BaAgBi (space group P6₃/mmc), pressure: 1 GPa
functional: optB88-vdW
remark: without LO-TO splitting
highest phonon wavenumber at q = 0 (without LO–TO splitting): 125 cm-1

AuBS₂ (space group I4̄2d)
functional: GGA-PBE
hole effective mass (harmonic mean over directions): 0.623 m_0

cubic Li₃Bi, uniaxially strained by -2.25% along [111]
functional: LDA (VWN)
CBM effective mass: 0.36 m_0

Al₆S₇ (space group P2₁/m)
functional: HSE06@PBE
computed lowest direct band-gap energy E_dir: 0.646 eV

ordered In₀.₂₅Ga₀.₇₅Sb (space group R3m), pressure: 2 GPa
functional: GGA-PBE
computed electronic band gap: 0.0 eV
experimental value: In0.25Ga0.75Sb (alloy, F-43m) at ambient pressure: band gap 0.5 eV (polycrystal, 300 K, electrical and optical)

In₂GaAlS₅O (space group Cm), uniaxially strained by -2.4% along [010]
functional: GGA-PBEsol
remark: doubtful
hole effective mass (harmonic mean over directions): 0.613 m_0

ordered Sn₁.₅Ge₀.₅C (space group P3m1), pressure: 8 GPa
functional: PET-OMAD-S (machine-learned potential)
volume per atom: 18 Å³/atom

Al₆P₅As (space group P3m1)
functional: LDA
volume per atom: 20 Å³/atom